formula  symmetry  system  functional  remark  result
decomposition of CH3NC* into CH2NC* and H* over Si/Ti-terminated TiSi2(131) in the C54 phase (lattice constants ordered a < b < c)  -  -  harmonic transition-state theory on RPBE//rev-vdW-DF2  -  log10 of the forward rate constant in s⁻¹ (200 °C) 2.7; log10 of the forward rate constant in s⁻¹ (300 °C) 4.4; log10 of the forward rate constant in s⁻¹ (400 °C) 5.5; log10 of the backward rate constant in s⁻¹ (300 °C, per site at unit coverages) 8.6
the aqueous cleavage of the Zr-O bond of Zr(OH)3-OZr(OH)3 (a cluster model of ZrO2) by F⁻  -  1 further explicit water, etchant at 1 mol/L, a path on which the metal first binds the new group  PBE0-D3(BJ)/SMD//B3LYP-D4  this method missed its lab check; includes the metal's uptake of water; the metal may hold too few waters; with so few waters the separated reactants lie too high, so the etchant seems too reactive; forms with a further bridge, which can be much lower, were left out  Gibbs energy of the reactant complex relative to the separated reactants (25 °C) -26.4 kJ/mol; Gibbs energy of the first transition state relative to the separated reactants (Zr-F forms, 25 °C) -13.7 kJ/mol; Gibbs energy of the first intermediate relative to the separated reactants (with the bond whole and a new group other than water on the metal, 25 °C) -77.6 kJ/mol; Gibbs energy of the second transition state relative to the separated reactants (H transfer, 25 °C) -24.6 kJ/mol; Gibbs energy of the second intermediate relative to the separated reactants (with the bond whole and a new group other than water on the metal, 25 °C) -69.6 kJ/mol; Gibbs energy of the third transition state relative to the separated reactants (Zr-O breaks, 25 °C) -19.0 kJ/mol
InAlP2 (P-4m2) with Te replacing 3.12% of the P atoms, i.e. 6.8×10²⁰ Te atoms per cm³  -  ordered alloy, periodic array of neutral dopants, at the undoped r2SCAN lattice, no spin-orbit coupling  HSE06 on r2SCAN geometries  this method missed its lab check; the sampled k-points may miss some valleys  optical effective mass (undoped host with as many electrons in jellium) 0.415 m_e; unscreened plasma energy (undoped host with as many electrons in jellium) 1.50 eV
indium zinc oxide (amorphous, 1 In per 5 Zn)  -  O atom (bonded to 4 Zn; 2.93 Å from the defect) at an O vacancy (charge 0; the missing O was bonded to 4 Zn; nearest metals Zn at 1.6 Å, Zn at 1.7 Å, Zn at 1.8 Å, Zn at 2.5 Å and In at 3.0 Å)  r²SCAN  not checked against measurements; a learned potential made the glass; it may ionize in a larger cell; with the core hole its sign may differ  initial-state O 1s binding-energy shift (relative to its element's mean in the defect-free film) 0.43 eV; initial-state O 1s binding-energy shift (relative to the same atom without the defect) 0.10 eV
SiO2 on Si0.5Ge0.5(001) strained to Si  -  Si dangling bond (backed by two Si and one Ge, a model of the Pb1 centre) near the interface, 1.0 Å into the Si0.5Ge0.5 from interface 1, total charge 0, reaction: Si• + HF → Si-F + H  RPBE  one path at one site in one model; the released atom ends up bonded, not free; not checked against measurements  reaction energy (final less initial state) 0.35 eV
TS2 for the aqueous ClO⁻ oxidation of the Si-Si bond in the SiF3-SiH3 silicon cluster  -  3 further explicit waters, etchant at 1 mol/L, multistep oxidation; at this point: 2 Si-O bonds form, Si-Si breaks, O-Cl breaks and 2 H transfers  ωB97M-V/SMD//B3LYP-D4  -  Si-Si Wiberg bond order (bond to the leaving group) 0.78; intrinsic atomic orbital charge on the central Si 1.65 e; intrinsic atomic orbital charge on the leaving Si 0.22 e; Si-O Wiberg bond order (forming bond) 0.31
clean (11-20)-oriented AlN surface  -  reaction Ga(C2H5)3(g) → Ga(C2H5)2* + C2H5* (dissociative adsorption; Ga(C2H5)2 goes to the N atom and C2H5 to the Al atom) at two bonded surface atoms (bare Al and bare N), 1.07 nm² cell  transition-state theory on RPBE//r2SCAN+rVV10  r2SCAN+rVV10 missed its lab check on barriers; a lower path may exist  log10 of the rate constant of crossing the barrier in s⁻¹ (from the adsorbed state, 1100 °C) 11.5; log10 of the rate constant of crossing the barrier in s⁻¹ (from the adsorbed state, 1350 °C) 11.7; log10 of the rate constant of crossing the barrier in s⁻¹ (from the adsorbed state, 1600 °C) 11.9
Al2O3 on (0001) 4H-SiC  -  Al atom (bonded to 3 O at 1.77 to 2.17 Å and 1 C at 1.91 Å; 2.1 Å from the defect's centre; 0.9 Å into the amorphous Al2O3 from the interface at the C face (000-1) of 4H-SiC) at an O vacancy (charge +2; 1.8 Å into the amorphous Al2O3 from the interface at the C face (000-1) of 4H-SiC) in a stack  PBEsol ΔSCF on HSE06 geometries  atoms' shifts narrowly missed their lab check; one small model of the interface; includes a wider rearrangement of the stack; atoms move off their sites; the frozen core made Al's shifts 12% off in test molecules  core-level Al 2p binding-energy shift (relative to the mean line inside the amorphous Al2O3 without the defect) 0.50 eV; initial-state part of the Al 2p shift (relative to the mean line inside the amorphous Al2O3 without the defect) 1.24 eV; final-state (screening) part of the Al 2p shift (relative to the mean line inside the amorphous Al2O3 without the defect) -0.74 eV
gallium zinc oxide (amorphous, 1 Ga per 2 Zn)  -  Ga atom (bonded to 4 O; 3.95 Å from the defect) at an O vacancy holding one H (charge -1; as H on metal; the missing O was bonded to 1 Ga and 3 Zn; nearest metals Zn at 1.3 Å, Ga at 1.7 Å, Zn at 2.0 Å, Zn at 2.1 Å and Zn at 3.2 Å)  r²SCAN  such values missed their lab check; a learned potential made the glass; it may ionize in a larger cell; metals trap two of the electrons, and in HSE06 such forms are almost never as stable as charge +1  quadrupole coupling C_Q of ⁷¹Ga 15.9 MHz; field-gradient asymmetry η 0.71
hexagonal tantalum nitride TaN  P-62m  diffusion of interstitial Sn  PBEsol on r2SCAN geometries  not checked against measurements; may not be converged with the cell's size  solution energy at the highest saddle (against bulk Sn) 14.45 eV
Al2O3 layer on the (001) surface of silicon  -  O atom (bonded to 3 Al at 1.82 to 2.15 Å; 4.8 Å from the defect's centre; 6.5 Å into the amorphous Al2O3 from the interface) at an O vacancy (charge 0; 3.8 Å into the amorphous Al2O3 from the interface) in a stack  HSE06 ΔSCF  atoms' shifts narrowly missed their lab check; one small model of the interface; includes a wider rearrangement of the stack; not converged with the cell's size  core-level O 1s binding-energy shift (relative to the mean line inside the amorphous Al2O3 without the defect) 0.52 eV
InGaZnO4  P2/m  Sn on In's site next to interstitial O, with its cations ordered, on the In site with 6 O neighbours at a mean 2.19 Å, net spin 1 μB at charge 0 and 0 μB at charge -1  DD-r2SCAN  one charge is never the lowest (negative U); it has rearranged away from the named sites; the pair isn't bound at some charges  transition level above valence band (0/-1) 2.73 eV; transition level below conduction band (0/-1) 1.35 eV
conversion of adsorbed Hf(NH)I4 to adsorbed Hf(HI)NI3 on the Hf/N-terminated HfN(100) surface  -  -  RPBE//rev-vdW-DF2  the path's real top is probably higher; only an estimate, as no saddle converged  activation barrier from the adsorbed reactant 2.03 eV
bare Co(0001) slab  -  O atom (in ClMoO2; bonded to Mo, and to 2 Co of the surface) of the adsorbed product of the step MoO2Cl2 → MoO2Cl* + Cl*, coverage 1.19 per nm²  r2SCAN+rVV10  the product may have lower forms  bond length O-Mo 1.84 Å; shortest bond length O-Co (to the surface) 2.05 Å; longest bond length O-Co (to the surface) 2.10 Å; height above the adsorbate-free surface's top heavy atom 1.7 Å
crystalline InGaZnO4 (R3m) at a substitutional Lu doping level of 1.4×10²¹/cm³ (Zn-site fraction 11.1%)  -  crystal with Ga and Zn in separate layers, periodic array of neutral dopants, at the undoped r2SCAN lattice, no spin-orbit coupling  TASK on r2SCAN geometries  the same calculation in HSE06 missed its lab check  optical effective mass along c (undoped host with as many electrons in rigid bands) 0.557 m_e; optical effective mass perpendicular to c (undoped host with as many electrons in rigid bands) 0.444 m_e
the product complex of the gas-phase ligand exchange Ir(Me-amd)(CO)2 + Zn(C2H5)2 → Ir(C2H5)(CO)2 + Zn(Me-amd)(C2H5)  -  singlet; Me-amd: N,N'-dimethylacetamidinate  PBE0-D3(BJ)//ωB97X-D3(BJ)  not checked against measurements  enthalpy at 298 K relative to the separated reactants -121.8 kJ/mol
the reaction Ru(acac)3* → Ru(CH3C(O)CHC(CH2)O)(acac)2* + H* on Al/Ru-terminated RuAl(110)  -  acac: acetylacetonate  harmonic transition-state theory on RPBE//rev-vdW-DF2  the barrier may be far too high, as the path may not begin at the reactant's lowest pose  log10 of the forward rate constant in s⁻¹ (200 °C) 6.9; log10 of the forward rate constant in s⁻¹ (300 °C) 7.9; log10 of the forward rate constant in s⁻¹ (400 °C) 8.5; log10 of the backward rate constant in s⁻¹ (300 °C, per site at unit coverages) 5.7; log10 of the reaction probability per collision from the gas (300 °C) -14.6
indium gallium oxide (amorphous, 3 In per 1 Ga)  -  nearest metal to an H on metal at an O vacancy holding one H (charge +1)  LAK ΔSCF on r2SCAN geometries  not checked against measurements; a learned potential made the glass; some sites include a lasting rearrangement of the glass  scatter (1σ) of the core-level In 3d binding-energy shift (over 14 sites where that is In) 0.20 eV
amorphous Ga2O3  -  O atom (bonded to 3 Ga at 1.86 to 1.92 Å) (the lower in coupling of 2 such), defect-free, quenched sample 6  r2SCAN with semicore states  such values missed their lab check; a learned potential made the glass  quadrupole coupling C_Q of ¹⁷O 5.74 MHz
[Mg(C4H3O6)(H2O)4]- in aqueous media  -  octahedral, singlet, ligand bound by 1 alcohol O and 1 alcohol OH, protonated at coordinated alcohol O; ligand, in any protonation state: L-tartrate  ωB97M-V/SMD//B3LYP-D4 with 12 explicit outer waters  -  total intrinsic atomic orbital charge on the outer waters -0.24 e
hexagonal GaN  -  Fe-Be pair (Fe_{Ga}–Be_{i}), charge +2, spin 5/2, about Cs symmetry, nucleus: Be with 3 N at 1.66 to 1.67 Å and 6 Ga at 2.26 to 2.61 Å, part of the defect, 3.75 Å from the atom with the most spin  DD-PBE0 on HSE06 geometries  -  isotropic ⁹Be hyperfine coupling a -1.17 MHz; axial ⁹Be hyperfine coupling b (A∥ = a + 2b) -0.27 MHz; quadrupole coupling eQVzz/h of ⁹Be 1.78 MHz; net spin on the atom (in its Voronoi cell) 0.017 electrons
hydroxylated monoclinic ZrO2(001) surface (7.5 bridging OH/nm²)  -  C atom (in C7H12HfNO; bonded to 3 H and N; one of 2 alike) of the adsorbed product of the step O-Hf(C5H5)(NMe2)2* + H2O → O-Hf(C5H5)(NMe2)(OH)* + HNMe2 (earlier: HfCp(NMe2)3 binds at O-H and loses NMe2 as HNMe2), coverage 0.93 per nm²  PBEsol ΔSCF on r2SCAN+rVV10 geometries  not checked against measurements; the product may have lower forms  core-level C 1s binding-energy shift (relative to C bonded to 3 H and N in gaseous HfCp(NMe2)3) -0.50 eV
zinc-blende InP  F-43m  C on P's site next to S on P's site, in its lowest form at each charge  HSE  -  change in formation energy at a hydrostatic volume change of -1.5% (charge 0) -138 meV; change in formation energy at a hydrostatic volume change of +1.5% (charge 0) 132 meV; change in formation energy at -2% biaxial strain in the (001) plane in the most favourable orientation (charge 0) -180 meV; change in formation energy at +2% biaxial strain in the (001) plane in the most favourable orientation (charge 0) 150 meV; change in formation energy at -1% strain under uniaxial stress along [110] in the most favourable orientation (charge 0) -45 meV; change in formation energy at +1% strain under uniaxial stress along [110] in the most favourable orientation (charge 0) 34 meV
scission by aqueous HF2⁻ of the Ge–N bond in a GeF3-NHGe(OH)3 cluster modeling the oxidized surface of germanium nitride  -  3 further explicit waters, etchant at 1 mol/L, associative path  PBE0-D3(BJ)/SMD//B3LYP-D4  this method missed its lab check  Gibbs energy of the reactant complex relative to the separated reactants (25 °C) 8.7 kJ/mol; Gibbs energy of the first transition state relative to the separated reactants (Ge-O forms, 25 °C) 13.9 kJ/mol; Gibbs energy of the first intermediate relative to the separated reactants (adduct, 25 °C) -26.4 kJ/mol; Gibbs energy of the second intermediate relative to the separated reactants (adduct, 25 °C) -24.3 kJ/mol; Gibbs energy of the third transition state relative to the separated reactants (2 H transfers, 25 °C) -24.0 kJ/mol; Gibbs energy of the third intermediate relative to the separated reactants (adduct, 25 °C) -31.8 kJ/mol